{"compound": "Mg4Pt2PdAg intermetallic", "space_group": "R-3m", "method": "DFT-r2SCAN", "average DOS within approximately ±0.4 eV of the Fermi level [states/eV per atom]": 0.314}
{"compound": "δ′-NbN", "space_group": "P63/mmc", "system": "H substituting for N, 1 in 18", "method": "DFT (LDA)", "average DOS within approximately ±0.4 eV of the Fermi level [states/eV per atom]": 0.308}
{"compound": "Sr2Ag4In3Al intermetallic", "space_group": "P-4m2", "method": "OFR2", "average DOS within approximately ±0.4 eV of the Fermi level [states/eV per atom]": 0.500}
{"compound": "MgTi2Pd4Zn intermetallic", "space_group": "R-3m", "system": "neutral Zn monovacancy (VZn), 32 atoms per supercell", "method": "DFT-r2SCAN", "average DOS within approximately ±0.4 eV of the Fermi level [states/eV per atom]": 0.802}
{"compound": "Cu5Si (copper silicide)", "space_group": "P-62m", "method": "DFT-PBEsol", "average DOS within approximately ±0.4 eV of the Fermi level [states/eV per atom]": 0.329}
{"compound": "FeIr3", "space_group": "Pm-3m", "system": "Sb substituting for Fe, 1 in 8", "method": "BEEF-vdW", "average DOS within approximately ±0.4 eV of the Fermi level [states/eV per atom]": 1.091, "spin polarization near EF [%]": 18.31, "total magnetization of the cell [μ_B]": 22.59, "max. atomic spin moment ms [μ_B]": 2.804}
{"compound": "CaLaZnIn", "space_group": "F-43m", "system": "Pb substituting for In, 1 in 8", "method": "mTASK", "average DOS within approximately ±0.4 eV of the Fermi level [states/eV per atom]": 0.434}
{"compound": "SrMg9Pd3 intermetallic", "space_group": "P-1", "method": "DFT-HSE06", "average DOS within approximately ±0.4 eV of the Fermi level [states/eV per atom]": 0.377}
{"compound": "Ti3Sn", "space_group": "Pm-3m", "system": "Cr substituting for Sn, 1 in 8", "method": "N12", "average DOS within approximately ±0.4 eV of the Fermi level [states/eV per atom]": 1.410}
{"compound": "Sc9Ga3O2 (scandium gallium oxide)", "space_group": "P-3m1", "system": "Zn replacing Ga (ZnGa) (site 2 of 2), 1 out of 6", "method": "DFT-HSE06", "average DOS within approximately ±0.4 eV of the Fermi level [states/eV per atom]": 0.700}
{"compound": "YPb3 intermetallic", "space_group": "Pm-3m", "method": "DFT-PBEsol", "average DOS within approximately ±0.4 eV of the Fermi level [states/eV per atom]": 0.543}
{"compound": "FePd2Ni", "space_group": "P2/m", "system": "neutral Ni-on-Pd antisite (next to 4 Fe, 2 Ni and 6 Pd), 32-atom cell", "method": "DFT (LDA)", "average DOS within approximately ±0.4 eV of the Fermi level [states/eV per atom]": 1.048, "spin polarization near EF [%]": -60.51, "total magnetization of the cell [μ_B]": 34.1, "max. atomic spin moment ms [μ_B]": 2.966}